Al4 As7 In4 N1 (R3m) | DFT (PBEsol) | volume per atom 23.7 Å^3/atom
Ca1 Co2 Ga1 Si1 (I4mm) | MACE-MPA-0 (machine-learned potential) | heat of formation -0.45 eV/atom
Ag1 Al1 O8 Se2 (C2/m) | DFT (PBEsol) | static dielectric constant 9.3
As2 Au2 Ca1 Sr1 (Imm2) | SevenNet-l3i5 (machine-learned potential) | Θ_D (elastic) 185.3 K
Ni1 Pt2 Ta1 (I-4m2) | DFT (PBEsol) | Θ_D (elastic) 337.4 K
1T-hafnium(IV) selenide, +1% uniaxial strain along [0001] | r2SCAN+D3(BJ) | average strain perpendicular to the loading direction -0.048 %
Au1 Mg4 Zr1 (P6/mmm) | PET-OMAD-S (machine-learned potential) (remark: without LO-TO splitting) | highest Γ-point phonon frequency 328 cm-1
IrTeBr (P3m1), on the lattice of IrTeCl | PET-MAD-S 1.6+D3(BJ) (machine-learned potential) | softest optical mode frequency at q = 0 (negative if unstable) 125.9 cm-1
Ca2 Cs4 S1 Te3 (Cm), +3% shear strain between [001] and [010] | DFT (PBEsol) | softest optical mode frequency at q = 0 (negative if unstable) 23.42 cm-1 | direction-averaged optical dielectric constant 3.993 | static refractive index n(0) averaged over directions 1.998
Au1 O6 Sc1 Sr2 (Fm-3m) | MACE-MPA-0 (machine-learned potential) | volume per atom 13.4 Å^3/atom
S1 Se1 Te1 Zn3 (Cm), +1.12% shear strain between [001] and [010] | DFT (r2SCAN) | strain energy 0.373 meV per atom | τ 0.456 GPa
Hf1 O4 Sc1 Ti2 (P2/m) | DFT-LDA | density of states N(E) averaged over approximately E_F ± 0.2 eV 0.537 states/eV per atom